Calculated properties

crystal  space group  theory  formation enthalpy [eV/atom]
rhombohedral MgNi9Ge2AsO16  R-3m, No. 166  r²SCAN+U  -1.51
orthorhombic HgBe2Te3  Fdd2, No. 43  r2SCAN  -0.34